According to r2SCAN meta-GGA, MgNbCo₂ (Fm-3m, #225) has a largest sphere-integrated spin magnetic moment of 1.40 μB.
According to r2SCAN meta-GGA, Mn₅Pd₄Pt (Pmmm, #47) has a largest sphere-integrated spin magnetic moment of 4.12 μB.